Calculated properties

CuAu-ordered GaAlAs2 (space group P-4m2), Na on Al's site, an ordered alloy by DD-RSH-CAM (remark: may be too deep) → transition level above valence band (0/-1) 0.46 eV, transition level below conduction band (0/-1) 1.57 eV, transition level above valence band (-1/-2) 0.76 eV, transition level below conduction band (-1/-2) 1.27 eV
rutile titanium dioxide (space group P4₂/mnm), point defect Crᵢ by DD-RSH-CAM (remark: a lower state may be missing; less sure for a partly filled d or f shell; an unsure finite-size correction; this method missed its lab check) → transition level above valence band (+6/+4) 0.34 eV, transition level below conduction band (+6/+4) 3.73 eV
Te on W's site in free-standing monolayer 2H-WTe2 by HSE06 (remark: the defect holds the carrier little better than the perfect sheet does; such values missed their lab check) → transition level above valence band (-1/-2) 1.64 eV, transition level below conduction band (-1/-2) -0.12 eV, transition level relative to the vacuum level (-1/-2) -3.35 eV
BiSbTe₃ (space group P2/m), point defect Ta_Bi, an ordered alloy by DD-RSH-CAM (remark: an unsure finite-size correction; spin-orbit coupling matters here, and is left out; less sure for a partly filled d or f shell; a charge may not be stable; this method missed its lab check) → transition level above valence band (+2/+1) 0.30 eV, transition level below conduction band (+2/+1) 0.16 eV, transition level above valence band (+1/0) 0.39 eV, transition level below conduction band (+1/0) 0.08 eV